Computed values

According to hybrid DFT (HSE06), TaNbO$_{5}$ [Cc] has a theoretical band-gap energy of 4.31 eV.

At the DFT (r2SCAN) level, SmDyCF$_{2}$ [P3m1] (remark: 4f levels left out) shows a theoretical band-gap energy of 1.31 eV.

According to hybrid DFT (HSE06), Rb$_{2}$K$_{2}$RuO$_{4}$ [C2/m] has a theoretical band-gap energy of 2.10 eV.

At the hybrid DFT (HSE06) level, AgRh2F11 [I4/mcm] shows a theoretical band-gap energy of 1.08 eV.

At the hybrid DFT (HSE06) level, FeZr$_{3}$F$_{15}$ [R$\bar{3}$c] shows a theoretical band-gap energy of 5.51 eV.

According to hybrid DFT (HSE06), GaCrGeO$_{6}$ [P4$_{2}$nm] has a theoretical band-gap energy of 0.87 eV.

At the hybrid DFT (HSE06) level, C$_{9}$H$_{6}$FeO$_{8}$ [P$\bar{1}$] shows a theoretical band-gap energy of 3.66 eV.

According to r²SCAN+rVV10, Rb$_{2}$NaSrCl$_{5}$ [Cmc2$_{1}$] has a theoretical band-gap energy of 5.46 eV.

According to hybrid DFT (HSE06), K$_{2}$CaV$_{2}$O$_{7}$ [P$\bar{1}$] has a theoretical band-gap energy of 5.04 eV.

At the hybrid DFT (HSE06) level, TlSbH$_{2}$F$_{8}$ [C2/m] shows a theoretical band-gap energy of 5.54 eV.

At the hybrid DFT (HSE06) level, Mg2ICl3 [P-3m1] shows a theoretical band-gap energy of 5.76 eV.

At the hybrid DFT (HSE06) level, Cd$_{6}$SnO$_{8}$ [Fm$\bar{3}$m] shows a theoretical band-gap energy of 1.44 eV.